When Co$_2$Al$_9$(101)/Ge$_2$As$_2$Te$_5$(0001) is calculated with r²SCAN+rVV10, the shortest distance across is 2.34 Å and the interface dipole is -0.247 eV.
We ran r²SCAN+rVV10 on Pt(111)/BaSe(100) (remark: this method failed a lab check: work of separation) and found that its work of separation is 1.40 J/m².